First-principles data

InAl3Ga2N6 (Cm, No. 8) / HSE12s / computed band gap 3.93 eV